Ca3AgSn3 in No. 12 by r2SCAN -> ρ(300 K) 39 μΩ-cm